DFT results

When Sr$_3$YMg$_4$ (P4/mmm) is calculated with DFT (r2SCAN), the shear modulus is 15.1 GPa, the Young's modulus (Y) is 37.5 GPa, the Poisson's ratio (μ) is 0.25, the theoretical density is 2.72 g/cc, the bulk modulus −V(∂P/∂V) is 24.6 GPa and the universal anisotropic index is 2.1.

We ran DFT (r2SCAN) on Rh$_2$PdIn$_3$ (P4/mmm) and found that its Rh–In nearest-neighbor distance is 2.78 Å and its Pd–In nearest-neighbor distance is 2.83 Å.